Simulation summary

Compound  System  Functional  Remark  Q_Bader of Mo (ground state) [e]  Atoms-in-molecules (AIM) charge on Mo with the core vacancy present and its charge counted [e]
clean Mo(110) surface  surface Mo atom (bonded to 10 Mo, and to S of the adsorbate; 0.1 Å above the adsorbate-free surface's top heavy atom) beside reacted MeSO3H (split into CH3OS (on Mo), O (on Mo) and OH (on Mo)), surface coverage 0.89 nm⁻²  r²SCAN on r²SCAN+rVV10 geometries  other products may be lower  0.16  -0.30